Simulation summary

[the study of adsorption in HSE06+D4 (starting from r2SCAN+rVV10's structures)] Sr3BN3 (P4/mmm, No. 123), (110) surface: O* adsorption energy ΔE_ads (hybrid DFT, HSE06+D4) = 0.25 eV, S* adsorption energy ΔE_ads (hybrid DFT, HSE06+D4) = -2.01 eV, difference in adsorption energies ΔE_ads(O) − ΔE_ads(S) from D4-corrected HSE06 = 2.27 eV
[the study of adsorption in HSE06+D4 (starting from r2SCAN's structures)] chalcopyrite ZnSiAs2 (I-42d), (110) surface: O* adsorption energy ΔE_ads (hybrid DFT, HSE06+D4) = 0.20 eV, S* adsorption energy ΔE_ads (hybrid DFT, HSE06+D4) = -0.31 eV, difference in adsorption energies ΔE_ads(O) − ΔE_ads(S) from D4-corrected HSE06 = 0.51 eV
[the study of adsorption in HSE06+D4 (starting from r2SCAN's structures)] BaSiAs2 (I-42d, No. 122), (110) surface: O* adsorption energy ΔE_ads (hybrid DFT, HSE06+D4) = -1.22 eV, S* adsorption energy ΔE_ads (hybrid DFT, HSE06+D4) = -1.30 eV, difference in adsorption energies ΔE_ads(O) − ΔE_ads(S) from D4-corrected HSE06 = 0.08 eV
[the study of adsorption in HSE06+D4 (starting from r2SCAN's structures)] AgAuSe (C2/m, No. 12), (11-1) surface: O* adsorption energy ΔE_ads (hybrid DFT, HSE06+D4) = 2.53 eV, S* adsorption energy ΔE_ads (hybrid DFT, HSE06+D4) = 0.22 eV, difference in adsorption energies ΔE_ads(O) − ΔE_ads(S) from D4-corrected HSE06 = 2.31 eV